Computed values

We ran DFT (LDA) on Ti4SiN3 (space group #166) and found that its calculated band gap is 0.00 eV.

When GaAl3PAs3 (space group #8) is calculated with DFT-PBEsol, the calculated band gap is 1.31 eV.

When CsKS (space group #166) is calculated with HISS, the calculated band gap is 3.40 eV.

When Pt2Cd (space group P-3m1) is calculated with WC, the calculated band gap is 0.00 eV.

We ran GW (G₀W₀@r²SCAN) on CdBe3SeTe3 (space group #38) and found that its calculated band gap is 2.99 eV.

When BiNbO4 (bismuth orthoniobate) (space group #36) (under biaxial strain of -1% in the (001) plane) is calculated with DFT-PBEsol, the calculated band gap is 2.36 eV. As measured, unstrained BiNbO4 (phase not stated) has a band gap of 2.6 eV.

We ran vdW-DF-cx on LaGa2Cu3O6 (space group #12) and found that its calculated band gap is 1.20 eV.

We ran DFT-HSE06 on LuAsTe (space group #129) and found that its calculated band gap is 0.00 eV.

We ran DFT (LDA) on MgCd2Zn2S5 (space group #160) and found that its calculated band gap is 1.56 eV.

When SbS2 (space group #12) is calculated with HSE06+D3(BJ), the calculated band gap is 1.57 eV.

We ran DFT-HSE06 on face-centered cubic strontium and found that its calculated band gap is 0.00 eV. Experimentally, Sr (Fm-3m) has a band gap of 0 eV (fcc, a metal, no gap).

When Rb2NbSeCl5 (space group I4mm) is calculated with DFT-r2SCAN, the calculated band gap is 1.81 eV.

When CoMo3 (space group Immm) is calculated with DFT-HSE06, the calculated band gap is 0.00 eV.

When SrZn2 (space group #141) is calculated with DFT-r2SCAN, the calculated band gap is 0.00 eV.

When D019 YMg3 (space group P63/mmc) is calculated with DFT-PBEsol, the calculated band gap is 0.00 eV.

We ran DFT-HSE06 on SrMnF6 (space group #166) and found that its calculated band gap is 5.37 eV.

When SrCaSn2O6 (space group #26) is calculated with HISS, the calculated band gap is 4.82 eV.

We ran OFR2 on BaLaScHfO6 (space group #146) and found that its calculated band gap is 4.49 eV.

When Ag2LaPtGa (space group #107) is calculated with DFT-PBEsol, the calculated band gap is 0.00 eV.

We ran rVV10 on InScGe2O7 (space group C2) and found that its calculated band gap is 2.89 eV.

We ran DFT (LDA) on HfTi2SiC4 (space group #156) and found that its calculated band gap is 0.53 eV.

When HgPO2I (space group #11) is calculated with DD-r²SCANH, the calculated band gap is 2.89 eV.

We ran DFT-HSE06 on La2SiO5 (lanthanum monosilicate) (space group #141) and found that its calculated band gap is 3.69 eV. In experiments on La2SiO5 (P21/c), the optical gap is 4.94 eV (undoped, indirect Tauc plot, diffuse reflectance).

We ran DFT-HSE06 on Rb3In2I5 (space group C2/m) and found that its calculated band gap is 3.20 eV.

When Sc4Ti2MgZnN2 (space group #139) is calculated with DFT-PBEsol, the calculated band gap is 0.00 eV.

When BaPdAg2 (space group R-3m) is calculated with DFT-PBEsol, the calculated band gap is 0.00 eV.

We ran DFT-r2SCAN on FeGa2Te4 (space group #111) (remark: not the ground state; doubtful: the gap is so narrow that the bands may be crossed or inverted) and found that its calculated band gap is 0.10 eV.

When RbZnInBr6 (space group #149) is calculated with DFT-HSE06, the calculated band gap is 3.91 eV.

When ordered Sr0.75Ca0.25Br2 (space group #139) (under uniaxial strain of +3% in the [001] direction) is calculated with GW (G₀W₀@r²SCAN), the calculated band gap is 6.06 eV.

When Al8NP7 (space group #115) (under 3 GPa) is calculated with DFT-HSE06, the calculated band gap is 1.57 eV.

When InGa2P3 (space group I-4m2) is calculated with DFT-HSE06, the calculated band gap is 2.10 eV.

We ran DD-r²SCANH on ordered Cs0.5Na0.5I (space group #129) and found that its calculated band gap is 5.95 eV.